Calculated properties

## chlorinated monoclinic HfO2(-111), with 2.3 terminal Cl and 6.9 bridging Cl per nm², surface O atom (bonded to 3 Hf; 2.8 Å below the surface's top heavy atom; one of 9 alike)
r²SCAN ΔSCF on r²SCAN+rVV10 geometries results
remark: its lab check passed, but had no case like this
O 1s BE (vs. E_vac, one-point calibration to experiment): 536.71 eV
O 1s BE shift from the substrate signal: -0.34 eV
initial-state contribution to the O 1s core-level shift relative to the substrate peak: -0.33 eV
O 1s XPS shift due to final-state effects, measured from the substrate's own peak: -0.01 eV